Simulation summary

With DFT-r2SCAN, we obtain for Bi3Ni18AsS16 [I4/mmm] a real permittivity ε′ at 633 nm of -1.6 and a dielectric loss factor ε″ at 633 nm wavelength of 23. Calculations on strontium magnesium tungstate (Sr2MgWO6) [P2_1/c] with DFT-r2SCAN yield an energy offset between the first and second valence bands of 0.00 eV. Calculations on FePt2Cu [I4/mmm] with DFT-r2SCAN yield a number of electrons in occupied 3d states per Fe atom of 6.4, a Fe 3d-band center vs. EF (occupied states) of -3.84 eV, a number of electrons in occupied 5d states per Pt atom of 9.1, a Pt 5d-band center vs. EF (occupied states) of -3.59 eV, a number of electrons in occupied 3d states per Cu atom of 9.7 and a Cu 3d-band center vs. EF (occupied states) of -2.60 eV. With r2SCAN+U+rVV10, we obtain for MnN2F4 [C2/m] an effective electron mass in the b direction of 5.4 m0.